Formula & Symmetry & Theory & Shear modulus [GPa] & Young's modulus [GPa] \\
\hline
tetragonal calcium copper tin selenide CaCu$_2$SnSe$_4$ & I$\bar{4}$, tetragonal & r²SCAN & 13 & 35 \\
RbNi9CuZn8Te2 & I-4m2 & r²SCAN & 36 & 92 \\
monoclinic Li$_2$Si$_4$O$_9$ & P2$_1$/c, monoclinic & r²SCAN & 40.4 & 98.8 \\
tetragonal Sc$_7$Ge$_3$S$_4$ & I4/mmm, tetragonal & r²SCAN & 57 & 142 \\
tetragonal intermetallic MnPt & P4/mmm, tetragonal & r²SCAN & 95 & 243 \\
Mn6VSi11O30 & P-1 & r²SCAN+U & 83 & 209 \\
tetragonal intermetallic Mg$_3$Ag$_5$ & P$\bar{4}$m2, tetragonal & r²SCAN & 23 & 64 \\
In4Al2O9 & Cmcm & r²SCAN & 84 & 220 \\
rhombohedral MgNiInTaO$_6$ & R3, rhombohedral & r²SCAN & 81 & 211 \\
rhombohedral barium copper telluride Ba$_2$Cu$_2$Te & R$\bar{3}$m, rhombohedral & r²SCAN & 17 & 44 \\
rhombohedral KBe$_6$IBr$_{12}$ & R$\bar{3}$, rhombohedral & r²SCAN+rVV10 & 7 & 17 \\
rutile-type IrO$_2$ & - & r²SCAN & 109 & 291 \\
rhombohedral intermetallic HoScReOs$_3$ & R3m, rhombohedral & r²SCAN & 48 & 134 \\
orthorhombic Ti$_2$TaSiB$_2$ & Cmcm, orthorhombic & r²SCAN & 167 & 399 \\
orthorhombic intermetallic Ta$_3$WNi$_2$ & Fmm2, orthorhombic & r²SCAN & 124 & 320 \\
monoclinic Ca$_3$GeSe$_3$S & P2$_1$, monoclinic & r²SCAN+rVV10 & 31 & 76 \\
MgPd3TlSb & P3m1 & r²SCAN+rVV10 & 23 & 64 \\
orthorhombic scandium aluminum carbide ScAl$_3$C$_3$ & Pnma, orthorhombic & r²SCAN+rVV10 & 150 & 351 \\
Fe18CoGa4Te4 & P4/mmm & r²SCAN & 50 & 129 \\
monoclinic copper indium selenide CuIn$_3$Se$_5$ & Pm, monoclinic & r²SCAN+rVV10 & 19 & 49 \\
rhombohedral Hf$_7$B$_{10}$N$_2$ & R$\bar{3}$m, rhombohedral & r²SCAN & 233 & 539 \\
orthorhombic sodium tantalum arsenide Na$_2$TaAs$_2$ & Ibam, orthorhombic & GGA-PBEsol & 9 & 24 \\
hexagonal zirconium chloride ZrCl$_2$ & P6$_3$/mmc, hexagonal & r²SCAN+D4 & 21 & 53 \\
orthorhombic intermetallic ScAgAl$_3$ & Cmmm, orthorhombic & r²SCAN & 36 & 95 \\
triclinic Fe$_4$C$_{13}$O$_{12}$S$_4$ & P$\bar{1}$, triclinic & r²SCAN+rVV10 & 6 & 14 \\
AgMnTeO6 & C2 & r²SCAN+U & 49 & 130 \\
perovskite PrCrO$_3$ & - & r²SCAN+U & 99 & 253 \\
tetragonal strontium platinum boride Sr$_2$Pt$_5$B$_2$ & P4/mmm, tetragonal & DFT-LDA & 35 & 93 \\
orthorhombic CrSiTeO$_8$ & C222$_1$, orthorhombic & r²SCAN & 18 & 44 \\
hexagonal CsBa$_{11}$Th$_4$Au$_{24}$Zn$_8$ & P6/mmm, hexagonal & r²SCAN & 17 & 46 \\
monoclinic Na$_5$SiP$_3$ & P2$_1$/c, monoclinic & r²SCAN & 19 & 48 \\
monoclinic barium zirconium aluminum telluride Ba$_4$Zr$_4$Al$_{14}$Te & P2/m, monoclinic & r²SCAN & 28 & 66 \\